DFT results

When the (11-20) face of AlAsGaSb [#160] (10.6 Å slab) is calculated with DFT (r2SCAN), the ionization potential (IP) is 5.07 eV.